DFT results

Compound, Space group, Case, lab value, Functional, Remark, Result
SnC2Si5, Cm, -, -, DFT (r2SCAN), -, avg. distance from C to its 4 NNs 1.884 Å
2H-aluminum phosphide, -, -, AlP (F-43m): smallest direct gap = 3.6 eV (298 K), hybrid DFT (HSE06), -, calculated smallest valence-to-conduction band gap at the same k-point 3.305 eV
ScSi2TaO8, I-4m2, "neutral O vacancy (site 1 of 2), 36-atom cell", -, vdW-DF-cx, -, calculated largest energy gap near the Fermi level 1.870 eV; calculated E_LUMO − E_HOMO 1.870 eV
ZnZrO3, R3c, -, -, MACE-MPA-0+D3(BJ) (machine-learned potential), -, volume per atom 12 Å3/atom
Ag4Al3In, P-6m2, -, -, DFT (PBE), -, electronic DOS in a window of about ±0.4 eV centered on the Fermi energy 0.287 states/eV per atom
half-Heusler MnCoSb, -, "Cu replacing Co (Cu_Co), 1 in 8", -, DFT (PBE), "doubtful: the average over energy may be far from the value at the Fermi level itself, and can even change the other way", spin polarization near the Fermi level 66.50 %
WSeTe, P63mc, "atomically thin sheet, 1 layer", -, PBE+D3(BJ), doubtful, conduction band minimum below the vacuum level 3.1 eV
(110)-oriented lithium metasilicate surface, Cmc21, 9.3 Å film, -, DFT (PBEsol), -, γ_surf 1.0 J/m^2
pyrite-type CdSe2, Pa-3, "neutral vacancy on the Se sublattice (V_Se), 24-atom cell, Se-rich", -, DFT (PBEsol), -, energy of formation 0.8 eV
Ru2Rh3NiAl6, Pmmm, -, -, DFT (PBE), -, electronic DOS in a window of about ±0.4 eV centered on the Fermi energy 0.320 states/eV per atom
CoAl7, P-1, "Mn replacing Co (Mn_Co), 1 in 4", -, PET-OMat-S (machine-learned potential), -, energy of substitution 0.3 eV
(11-20)-oriented ScVC2 surface, R-3m, 4.6 Å film, -, WC, -, calculated E_g 0.0 eV